DFT results

## CuHg2PCl2 (I41/amd)
HSE06 hybrid DFT results
computed electronic band gap: 2.29 eV

## Na2ScInSe4 (P2/m)
r2SCAN meta-GGA results
bulk modulus B: 45 GPa

## Fe5Co2Al (Pmma)
r2SCAN meta-GGA results
maximum local magnetic moment: 2.96 μB
magnetic polarization J: 2.12 T
absolute value of the spin polarization at EF: 16 %
energy change from FM to the most stable non-FM ordering: 25 meV per magnetic atom

## Ac3FeAl2O9 (P-3m1)
r²SCAN+U results
V/N: 11.9 A^3/atom

## Mg9In2O12 (C2/m)
HSE06 hybrid DFT results
computed lowest direct bandgap: 3.79 eV

## Mg9HgAl4Se16 (P-3m1)
r2SCAN meta-GGA results
ρ_calc: 4.39 g/cm3
energy above the lowest-energy combination of other phases: 43 meV/atom
E_coh per atom: 3.57 eV atom⁻¹

## Ca2AuBi (Fm-3m)
r2SCAN meta-GGA results
V/N: 27.2 A^3/atom

## CuBi (Pmma)
optB86b-vdW results
magnetic moment: 0.00 μB/atom